Calculated properties

Q: What does ωB97M-V/SMD//B3LYP-D4 give for the aqueous oxidation of the Si-B bond of Si(OH)3-BH3⁻ (a cluster model of boron-doped silicon) by H2O2 (oxidation by a one-step mechanism, 1 mol dm⁻³ etchant, 3 explicit water molecules added) (remark: this method missed its lab check; probably too high, as this functional overestimates saddles with a long O-O bond)?
A: The Gibbs energy of the transition state relative to the separated reactants (Si-O forms, B-O forms, Si-B breaks, O-O breaks and H transfer, 25 °C) is 143.2 kJ/mol.

Q: What does PBE0-D3(BJ)/SMD//B3LYP-D4 give for the aqueous cleavage of the Si-O bond of Si(CH3)2(OSi(CH3)3)-OSi(CH3)3 by acid hydrolysis with H3O⁺ (direct reaction in 1 M etchant without forming an adduct, 3 extra explicit solvent waters) (remark: this method missed its lab check; the vibrations don't confirm a saddle; probably too high, as the hydronium must stay beside the bond)?
A: The Gibbs energy of the transition state relative to the separated reactants (Si-O forms, Si-O breaks and H transfer, 25 °C) is 91.5 kJ/mol.